Simulation summary

r2SCAN+U run on BaScCr2O8 (P-3m1) finished: Ba-5d N(EF) per eV per Ba atom = 0.039, Sc-3d N(EF) per eV per Sc atom = 0.27, Cr-3d N(EF) per eV per Cr atom = 1.21, O-2p N(EF) per eV per O atom = 0.24
r2SCAN meta-GGA run on Sc10Ga3Sb3 (P-62m) finished: Sc-3d N(EF) per eV per Sc atom = 0.76, Ga-4s N(EF) per eV per Ga atom = 0.004, Ga-4p N(EF) per eV per Ga atom = 0.17, Sb-5s N(EF) per eV per Sb atom = 0.007, Sb-5p N(EF) per eV per Sb atom = 0.054
r2SCAN meta-GGA run on LaMgPd2Al (P4/nmm) finished: La-5d N(EF) per eV per La atom = 1.05, La-4f N(EF) per eV per La atom = 0.10, Pd-4d N(EF) per eV per Pd atom = 0.19, Al-3p N(EF) per eV per Al atom = 0.62
r2SCAN meta-GGA run on VNi6Cu (P-6m2) finished: V-3d N(EF) per eV per V atom = 0.57, Ni-3d N(EF) per eV per Ni atom = 0.81, Cu-3d N(EF) per eV per Cu atom = 0.23
r2SCAN meta-GGA run on VSi (P2_13) finished: V-3d N(EF) per eV per V atom = 0.72, Si-3p N(EF) per eV per Si atom = 0.091
r2SCAN meta-GGA run on SrScAl4 (F-43m) finished: Sr-4d N(EF) per eV per Sr atom = 0.50, Sc-3d N(EF) per eV per Sc atom = 1.06, Al-3p N(EF) per eV per Al atom = 0.30
r2SCAN+rVV10 run on Y6AsTe3S2 (C2/m) finished: Y-4d N(EF) per eV per Y atom = 0.53, As-4s N(EF) per eV per As atom = 0.004, As-4p N(EF) per eV per As atom = 0.056, Te-5s N(EF) per eV per Te atom = 0.005, Te-5p N(EF) per eV per Te atom = 0.068, S-3p N(EF) per eV per S atom = 0.036
r2SCAN meta-GGA run on Co2ZnGa5 (P4_2/m) finished: Co-3d N(EF) per eV per Co atom = 0.48, Zn-3d N(EF) per eV per Zn atom = 0.005, Ga-4s N(EF) per eV per Ga atom = 0.014, Ga-4p N(EF) per eV per Ga atom = 0.12
r2SCAN meta-GGA run on HfCoRhAl (F-43m) finished: Hf-5d N(EF) per eV per Hf atom = 0.30, Co-3d N(EF) per eV per Co atom = 0.22, Rh-4d N(EF) per eV per Rh atom = 0.27, Al-3p N(EF) per eV per Al atom = 0.21
r2SCAN meta-GGA run on TmMn6Ga2Sn4 (P6/mmm) finished: Tm-5d N(EF) per eV per Tm atom = 0.67, Mn-3d N(EF) per eV per Mn atom = 0.78, Ga-4s N(EF) per eV per Ga atom = 0.023, Ga-4p N(EF) per eV per Ga atom = 0.21, Sn-5s N(EF) per eV per Sn atom = 0.039, Sn-5p N(EF) per eV per Sn atom = 0.29
r2SCAN+rVV10 run on Y3GaTe2 (Immm) finished: Y-4d N(EF) per eV per Y atom = 0.31, Ga-4s N(EF) per eV per Ga atom = 0.002, Ga-4p N(EF) per eV per Ga atom = 0.44, Te-5s N(EF) per eV per Te atom = 0.002, Te-5p N(EF) per eV per Te atom = 0.041
r2SCAN meta-GGA run on Ni5SnAs (P4/mmm) finished: Ni-3d N(EF) per eV per Ni atom = 0.74, Sn-5s N(EF) per eV per Sn atom = 0.028, Sn-5p N(EF) per eV per Sn atom = 0.47, As-4s N(EF) per eV per As atom = 0.061, As-4p N(EF) per eV per As atom = 0.35
r2SCAN meta-GGA run on Ni8Ge2As (C2/m) finished: Ni-3d N(EF) per eV per Ni atom = 0.61, Ge-4s N(EF) per eV per Ge atom = 0.051, Ge-4p N(EF) per eV per Ge atom = 0.28, As-4s N(EF) per eV per As atom = 0.051, As-4p N(EF) per eV per As atom = 0.30
r2SCAN meta-GGA run on TiPd8Sb2 (Immm) finished: Ti-3d N(EF) per eV per Ti atom = 0.58, Pd-4d N(EF) per eV per Pd atom = 0.18, Sb-5s N(EF) per eV per Sb atom = 0.042, Sb-5p N(EF) per eV per Sb atom = 0.38
r2SCAN meta-GGA run on Pd4In3Al (P4/mmm) finished: Pd-4d N(EF) per eV per Pd atom = 0.20, In-5s N(EF) per eV per In atom = 0.076, In-5p N(EF) per eV per In atom = 0.30, Al-3p N(EF) per eV per Al atom = 0.27
r2SCAN meta-GGA run on Ti6Pd5Al (Immm) finished: Ti-3d N(EF) per eV per Ti atom = 1.07, Pd-4d N(EF) per eV per Pd atom = 0.25, Al-3p N(EF) per eV per Al atom = 0.22